Computed values

When a Mn_Cu center in stannite Cu2CdSnTe4 (6.25% Mn substitution) is calculated with DFT-HSE06, the calculated maximum gap around the Fermi energy is 0.502 eV, the net μ_spin per cell is 5.998 μB and the largest local spin magnetic moment μ_spin is 4.450 μB.
We ran r2SCAN+D3(BJ)-ATM on a neutral N_i center in Ti5O (titanium oxide) (C2/c, #15) (Ti-rich limit, 36-atom supercell) (remark: doubtful: it includes the strain energy of another functional's geometry) and found that its defect formation enthalpy ΔHf is -4.3 eV.
We ran PET-OMat-S (machine-learned potential) on the (100) facet of MgLaPd2Zn intermetallic (I-4m2, #119) (slab thickness = 4.0 Å) and found that its γ_surf is 0.9 J m-2.
We ran DFT-r2SCAN on a Fe_Co center in WMoIr3Co3 intermetallic (P-6m2, #187) (substituted fraction x = 1/9) and found that its cell parameter a is 5.367 Å, its c-axis lattice parameter is 4.265 Å, its average nearest-neighbor distance at the 12-coordinate dopant site is 2.666 Å and its relative change in mean atomic volume is 0.230 %.
We ran PET-MAD-S 1.6 (machine-learned potential) on a neutral Mg vacancy (next to 3 In, 7 Mg and 3 Zn) in Mg3ZnIn (C2/m) (30-atom cell, from the pure elements) and found that its defect formation enthalpy ΔHf is 0.9 eV.
When Ag2HgGeTe2Se2 (P1, #1) is calculated with DFT-PBEsol, the atomic volume is 28 Å³/atom.
We ran r2SCAN+SOC on the (001) facet of Pd2Ag5 intermetallic (C2/c, #15) (slab thickness = 3.7 Å) and found that its work function Φ is 4.2 eV.
When CaMgAuIn intermetallic (Cmc21, #36) is calculated with DFT-PBEsol, the formation energy per atom is -0.6 eV atom⁻¹.
When the (001) facet of YAgSi (yttrium silver silicide) (Pnma, #62) (slab thickness = 11.9 Å) is calculated with DFT-r2SCAN, the mean NN distance is 2.724 Å, the film thickness t from the outermost nuclear positions is 10.83 Å and the shortest interatomic distance d_min is 2.628 Å.
We ran DFT-PBEsol on a neutral Zn interstitial in Ca3ZnAl3Sn2 (P31m) (27-atom cell, from the pure elements) (remark: doubtful) and found that its defect formation enthalpy ΔHf is 1.4 eV.
When YPt2Ge (yttrium platinum germanide) (Pnma, #62) is calculated with MS-PBEl (remark: doubtful: it includes the strain energy of another functional's geometry), the formation energy per atom is -1.1 eV atom⁻¹.
When a neutral Rh-on-Ru antisite in Zr3RuRh2 (P4/mmm) (24-atom cell, from the pure elements) is calculated with DFT-HSE06 (remark: doubtful: it includes the strain energy of another functional's geometry), the defect formation enthalpy ΔHf is 0.0 eV.
When the (110) facet of Au5Ag4Al intermetallic (P4/mmm, #123) (slab thickness = 8.3 Å) is calculated with DFT-PBEsol, the γ_surf is 1.1 J m-2.
When a neutral V_Zn center (site 1 of 5) in CdZn5S5Te (P3m1, #156) (supercell size: 36 atoms, reference: pure elements) is calculated with WC (remark: doubtful: it includes the strain energy of another functional's geometry), the defect formation enthalpy ΔHf is 3.6 eV.
When the (10-11) facet of Ni6Zn8Ga intermetallic (R-3, #148) (slab thickness = 11.1 Å) is calculated with DFT-HSE06, the electronic DOS in a window of about ±0.2 eV centered on the Fermi energy is 0.368 states/eV per atom.
We ran DFT-r2SCAN on a Te_Bi center in In3Bi3Se8 (indium bismuth selenide) (R-3m, #166) (substituted fraction x = 1/6) and found that its substitution energy is 1.5 eV.
When Ti5Ni7 (P-3m1) is calculated with DFT-r2SCAN, the formation energy per atom is -0.3 eV atom⁻¹.
We ran r2SCAN+D3(BJ)-ATM on a two-dimensional structure of CdPSe2S (C2/m, #12) (number of layers: 1) and found that its hole eff. mass (directional harmonic avg.) is 0.553 m_e.
We ran r2SCAN+rVV10 on a two-dimensional structure of ScSbSe3 and found that its CBM depth below vacuum is 4.6 eV.
When Pd3V2S8 (palladium vanadium sulfide) (P-3m1, #164) is calculated with vdW-DF, the calculated smallest direct gap is 1.594 eV.
When a neutral Al-on-In antisite in In4GaAl3Sb8 (Fmm2) (32-atom cell, from the pure elements) is calculated with DFT-HSE06 (remark: doubtful: it includes the strain energy of another functional's geometry), the defect formation enthalpy ΔHf is -0.1 eV.
We ran DFT (LDA) on the (100) facet of HfTi2C (hafnium titanium carbide) (Cmmm, #65) (slab thickness = 9.2 Å) and found that its electronic DOS in a window of about ±0.2 eV centered on the Fermi energy is 1.110 states/eV per atom.
When La2Cu4Zn3Ga intermetallic (P-4m2, #115) is calculated with DFT-r2SCAN, the electronic DOS in a window of about ±0.4 eV centered on the Fermi energy is 0.620 states/eV per atom.
We ran BEEF-vdW on the (110) facet of NiPS (Pca21, #29) (slab thickness = 7.7 Å) and found that its calculated band gap is 0.0 eV.
We ran DFT (LDA) on Cu substituting for Pd in YPdZnGe2 (I-4m2) (1 in 5) (remark: doubtful: it includes the strain energy of another functional's geometry) and found that its substitution energy is 1.1 eV.
We ran DFT-HSE06 on the (100) surface of Ca2MgS3 (Immm) (11.6 Å film) and found that its γ_surf is 1.0 J m-2.
When the (11-20) surface of Pt2Ga2Al (P-3m1) (12.7 Å film) is calculated with HSE12, the work function Φ is 4.9 eV.
When Ag2SiS3 (Cmc21, #36) is calculated with DFT-r2SCAN, the CBM effective mass is 0.24 m_e.
We ran MACE-MPA-0 (machine-learned potential) on a neutral Ga vacancy in SrZn3Ga (I4mm) (25-atom cell, from the pure elements) and found that its defect formation enthalpy ΔHf is 1.2 eV.
When N substituting for B in alpha-MoB2 (P6/mmm) (12.5% N) is calculated with DFT-r2SCAN, the c-axis lattice parameter is 3.147 Å, the average nearest-neighbor distance at the 3-coordinate dopant site is 1.680 Å and the relative change in mean atomic volume is 6.579 %.
When ScCoP (Pnma) is calculated with DFT (LDA), the electronic DOS in a window of about ±0.4 eV centered on the Fermi energy is 0.707 states/eV per atom.
When a (110) thin film of TiRuRhZn intermetallic (≈8 Å thick, Rh → Ni substitution at the outermost Rh sites) is calculated with mBEEF, the work function Φ is 4.5 eV.